First-principles data

a (110)-oriented Al₃RhRu₂ surface (#123) (slab thickness = 8.4 Å) was studied in GGA-PBEsol, where its density of states within about 0.2 eV of the Fermi level equals 0.777 states/eV per atom.
Within MACE-MPA-0 (machine-learned potential), the (010) surface of CoCu2Al4 (Cm) (4.1 Å film) is found to have a surface energy of 1.50 J/m2.
a (100)-oriented Ti₆C₂N surface (#136) (slab thickness = 5.0 Å) was studied in DFT-LDA, where its density of states within about 0.2 eV of the Fermi level equals 1.271 states/eV per atom.
CoRh₂Ru (#123) was studied in PBEsol+SOC, where its density of states within about 0.2 eV of the Fermi level equals 1.180 states/eV per atom, its largest spin moment on one atom equals 1.611 μB and its largest orbital moment on one atom, in size equals 0.088 μB.
A neutral H vacancy (site 2 of 2) in HfSeH₂ (#160) (32-atom supercell) was studied in N12 (remark: doubtful), where its net spin moment of the cell equals 0.244 μB and its largest spin moment on one atom equals 0.033 μB.
Within PBEsol+DMFT, Pd₃Ta (#59) is found to have a largest lasting moment of a d shell in the paramagnet of 0.022 μB, a largest instantaneous moment of a d shell of 0.774 μB and a mass enhancement of the quasiparticles of 1.017.
Within WC, KNaTl2O2 (Cm) is found to have a theoretical smallest direct gap of 1.557 eV.
Pb at the Ga position in GaAuNi₂ (#123) (1 of 8 replaced) was studied in HSE, where its substitution energy equals 1.45 eV.
The (001) surface of HfTa4C5 (I4/m) (8.9 Å film) was studied in TASK, where its theoretical band gap equals 0.00 eV.
Al substituting for In (site 1 of 2) in CdIn2S2Se2 (C2) (1 in 10) was studied in HISS, where its theoretical widest gap near the Fermi level equals 2.622 eV and its theoretical gap between filled and empty levels equals 2.622 eV. Measurements on undoped CdIn2S2Se2 (phase not stated) find a band gap of 1.95 eV (298 K).
Within r²SCAN, a (001) film of Pt2Cu (about 11 Å thick, with Ni for the outermost Pt) is found to have a net magnetic moment of 0.30 μB/atom.
Within vdW-DF, a (110)-oriented Zn₄Cr surface (#87) (slab thickness = 12.6 Å) is found to have a density of states within about 0.2 eV of the Fermi level of 0.368 states/eV per atom, a spin polarisation near the Fermi level of -16.53 % and a largest spin moment on one atom of 3.578 μB.
Ge at the As position (site 3 of 3) in NiRh₃La₂As₄ (#115) (doped with 6.25% germanium) was studied in r²SCAN (remark: doubtful: the cells may differ in a second way, such as a distortion that only some of them made, so their differences needn't come from the stated change), where its mean distance from the doped site to its 5 nearest neighbours equals 2.483 Å.
Within r²SCAN, a (110)-oriented CuIr₂Sc₃ surface (#123) (slab thickness = 6.7 Å) is found to have a mean distance to the nearest neighbour of 2.697 Å, a distance between the film's outermost nuclei of 4.722 Å and a shortest distance between two atoms of 2.621 Å.
Within GGA-PBEsol, P substituting for Se in a sheet of Hf2S3Se (1 in 6) (remark: doubtful) is found to have a substitution energy of 2.12 eV.
N substituting for O in FrBe2BO3F2 (R32) (1 in 12) was studied in r²SCAN, where its lattice constant a equals 4.479 Å, its lattice constant c equals 22.02 Å, its mean distance from the doped site to its nearest neighbour equals 1.444 Å and its change in volume per atom equals 0.458 %.
Within rVV10, Mo3VSe8 (Pmm2) is found to have a density of states within about 0.4 eV of the Fermi level of 0.384 states/eV per atom.
Bi at the Hg position in HgK₂GeI₆ (#146) (1 of 4 replaced) was studied in r²SCAN, where its substitution energy equals 0.46 eV.
Within HSE, Cu at the Ga position in Al₃Ga₂Ba₃ (#194) (1 of 8 replaced) is found to have a density of states within about 0.4 eV of the Fermi level of 0.350 states/eV per atom.
Within HISS, a (010)-oriented Sn₂Ni surface (#62) (slab thickness = 6.0 Å) (remark: doubtful: it includes the strain energy of another functional's geometry) is found to have a surface energy of 0.75 J/m2.
Zn₆Cd₂SeS₅Te₂ (#8) was studied in HSE, where its theoretical band gap equals 1.42 eV.
Within GGA-PBEsol, Ta substituting for Ti in TiPt7 (C2/m) (1 in 4) is found to have a density of states within about 0.4 eV of the Fermi level of 0.822 states/eV per atom.
a (100)-oriented Ag₂MgGeSe₄ surface (#82) (slab thickness = 14.8 Å) was studied in DFT-LDA, where its theoretical band gap equals 0.75 eV.
ordered MoS₁.₂Se₀.₈ (#8) was studied in r2SCAN+D3(BJ) (remark: doubtful), where its mean electron effective mass equals 0.67 m_e.
Within optB88-vdW, Cu₄AuSc₅ (#123) is found to have a theoretical band gap of 0.00 eV.
AlCr₈Ta₂Hf (#156) was studied in HSE12, where its density of states within about 0.4 eV of the Fermi level equals 0.396 states/eV per atom.
Within r2SCAN+rVV10, a neutral S vacancy in LiNiSO4F (P-1) (32-atom cell, from the pure elements) is found to have a formation energy of 9.95 eV.
Within DFT-LDA, neutral Sn on the Ge site (site 5 of 6) in ordered Sn₀.₃₁₂₅Ge₀.₃₇₅Si₀.₃₁₂₅ (#1) (32-atom supercell) is found to have a theoretical gap between filled and empty levels of 0.000 eV.
A slab cut parallel to the (100) plane of Ni₃Rh (film thickness ca. 8 Å, {0001} surface in the underlying hexagonal setting, Pd substitution at the outermost Ni positions) was studied in GGA-PBEsol, where its mean distance to the nearest neighbour equals 2.497 Å, its height between the outermost atoms equals 6.641 Å and its distance from a replaced site to the nearest atom of the rest of the film equals 2.526 Å.
Hf at the Nb position in CuRuNb (#107) (1 of 9 replaced) was studied in GGA-PBEsol, where its density of states within about 0.4 eV of the Fermi level equals 0.605 states/eV per atom.
Within PET-OMAD-S (machine-learned potential), a (111)-oriented In₂Zr₆N surface (#225) (slab thickness = 15.4 Å) is found to have a surface energy of 1.56 J/m2.
Al₂InB₂As₅ (#160) was studied in BEEF-vdW (remark: doubtful: it includes the strain energy of another functional's geometry), where its formation energy equals 0.05 eV/atom.